Q: What does r2SCAN+rVV10 give for AsN2Se2 (C2/m, No. 12)?
A: The principal EFG component V_zz at the As site is 2.25 ×10²¹ V/m², the η of the EFG at As is 0.26, the unsigned quadrupole coupling constant (QCC) of As is 16.9 MHz, the highest zero-field quadrupole resonance frequency of the As nuclei is 8.55 MHz, the principal EFG component V_zz at the N site is -11.4 ×10²¹ V/m² and the η of the EFG at N is 0.01.

Q: What does r²SCAN give for Cr3Rh4Ir (I4/mmm)?
A: The maximum sphere-projected spin moment is 2.84 Bohr magnetons.